DFT results

LaMgGaTe4 [Ama2] by r2SCAN+rVV10 -> formation energy -1.1 eV per atom
CaNb4O6 [P4/mmm] by DFT (r2SCAN) -> bulk modulus 202 GPa
(1 0 2)-oriented orthorhombic Ca2ZrS4 surface [Pnma] by r2SCAN+rVV10 -> surface energy 0.9 J/m²
orthorhombic SrNbVO6 [P212121] by r2SCAN+rVV10 -> density 4.87 g/cm³, energy above competing phases 27 meV/atom, cohesive energy 6.41 eV/atom
orthorhombic Mg2In [Cmmm] by DFT (r2SCAN) -> volume 22 Å³ per atom
triclinic FeHfNS2 [P-1] by r2SCAN+rVV10 -> calculated band gap 0.2 eV
Ga2MoSe6 [P63/mmc] by r2SCAN+rVV10 -> volume 23 Å³ per atom
(2 2 1)-oriented orthorhombic Mg2Pt2H surface [Cmce] by DFT (PBEsol) -> surface energy 1.2 J/m²
tetragonal Ni3Pt4 [I4/mmm] by DFT (r2SCAN) -> density 16.93 g/cm³, energy above competing phases 39 meV/atom, cohesive energy 5.33 eV/atom, states at Fermi level 0.73 per eV per atom
(1 1 6)-oriented tetragonal NbTc2 surface [I4/mmm] by DFT (r2SCAN) -> work function 4.0 eV
AuCrSnTe5 [P21/m] by r2SCAN+rVV10 -> formation energy -0.2 eV per atom
orthorhombic Os4Ge3 [Pnma], ISPIN = 1 by DFT (r2SCAN) -> volume 14 Å³ per atom
Zr5Al3C2 [Cmcm] by DFT (r2SCAN) -> magnetic moment 0.0 μB per atom
trigonal CdGaAsPo [P3m1] by DFT (r2SCAN) -> density 6.51 g/cm³, cohesive energy 2.47 eV/atom, states at Fermi level 0.104 per eV per atom
HfSnMoTe6 [P3] by r2SCAN+rVV10 -> magnetic moment 0.0 μB per atom
triclinic Hg2OS [P1] by r2SCAN+rVV10 -> formation energy -0.6 eV per atom
orthorhombic La2Ni2Se5 [Pnma], ISPIN = 1 by r2SCAN+rVV10 -> density 6.71 g/cm³, cohesive energy 4.90 eV/atom
YMn3AlB [Amm2] by DFT (r2SCAN) -> bulk modulus 94 GPa
tetragonal TiIrSiO6 [P42nm] by r2SCAN+U -> shear modulus 114 GPa, Young's modulus 301 GPa
tetragonal Mn3Ti5N5 [P4/mmm] by DFT (r2SCAN) -> formation energy -1.5 eV per atom
WMoS8 [P1] by r2SCAN+rVV10 -> density 3.85 g/cm³, energy above competing phases 24 meV/atom, cohesive energy 4.45 eV/atom
(1 0 1)-oriented tetragonal Ca2NiRh5B2 surface [P4/mbm] by DFT (PBEsol) -> surface energy 1.9 J/m²
tetragonal AuSn2SiAs3 [P4/mmm] by r2SCAN+rVV10 -> calculated band gap 0.0 eV
monoclinic LuMoO4 [C2/c] by r2SCAN+U -> bulk modulus 175 GPa
ZrWO4 [Imm2] by DFT (r2SCAN) -> formation energy -2.8 eV per atom
tetragonal Co5Pd3 [P4/mmm] by DFT (r2SCAN) -> volume 13 Å³ per atom
D022 CrNi3, double counting: fixed, bands: r2scan, kelvin: 600 by r2SCAN+DMFT at 600 K with a fixed double counting -> magnetic ions' share of the states at the poorer edge of the gap by DMFT, taken as 0 if there is no gap or a wide band sets it 0.00 %
triclinic Cu2Ge2MoTe5 [P-1] by r2SCAN+rVV10 -> volume 25 Å³ per atom
(1 0 2)-oriented tetragonal Mn4Si2B surface [I4/mmm] by DFT (r2SCAN) (remark: perhaps lowered by a distortion) -> surface energy 1.5 J/m²
triclinic PbAuInO5 [P-1] by r2SCAN+rVV10 -> formation energy -1.0 eV per atom
tetragonal Mo2MnB2 [P4/mbm], double counting: fixed, bands: r2scan, kelvin: 600 by r2SCAN+DMFT at 600 K with a fixed double counting -> magnetic ions' share of the states at the poorer edge of the gap by DMFT, taken as 0 if there is no gap or a wide band sets it 0.00 %
LaGa3O6 [P21/c], no spin by r2SCAN+U -> volume 11 Å³ per atom